First-principles data

[optB86b-vdW] CoFe [Cmmm], (010) surface, 16.0 Å film (remark: doubtful: it includes the strain energy of another functional's geometry): γ_surf = 2.67 J m⁻²
[PBEsol] Sr3GaN3 [P63/m], (0001) surface, 10.7 Å film: γ_surf = 0.56 J m⁻²
[PBE] Al4GaP3Sb2 [R3m], (11-20)-oriented surface, 6.1 Å film (remark: doubtful: it includes the strain energy of another functional's geometry): γ_surf = 0.62 J m⁻²
[PBEsol] RuCuAl4 [I422], (100) surface, 11.9 Å film: γ_surf = 1.85 J m⁻²